{"formula": "gaseous SiCl3(NMe2)", "case": "name: trichloro(dimethylamino)silane", "xc": "CCSD(T)//ωB97X-D3(BJ)", "remark": "not checked against measurements", "vertical ionization energy [eV]": 9.30, "adiabatic IP [eV]": 8.65, "adiabatic electron affinity E_ea [eV]": 0.12, "vertical detachment energy of the anion [eV]": 2.32}
{"formula": "gaseous BH2(CO)", "case": "name: carbonyldihydridoboron", "xc": "ωB97M-V//ωB97X-D3(BJ)", "remark": "not checked against measurements", "vertical ionization energy [eV]": 8.91, "adiabatic IP [eV]": 8.59, "VEA [eV]": 0.97, "adiabatic electron affinity E_ea [eV]": 1.12, "vertical detachment energy of the anion [eV]": 1.24}
{"formula": "gaseous ZrHCl", "case": "name: chlorohydridozirconium", "xc": "ωB97M-V//ωB97X-D3(BJ)", "remark": "not checked against measurements", "vertical ionization energy [eV]": 7.17, "adiabatic IP [eV]": 7.01, "VEA [eV]": 0.95, "adiabatic electron affinity E_ea [eV]": 1.12, "vertical detachment energy of the anion [eV]": 1.24}
{"formula": "gaseous (SiMe2O)3", "case": "name: hexamethylcyclotrisiloxane", "xc": "B2GP-PLYP-D3(BJ)//ωB97X-D3(BJ)", "vertical ionization energy [eV]": 9.40, "adiabatic IP [eV]": 9.13}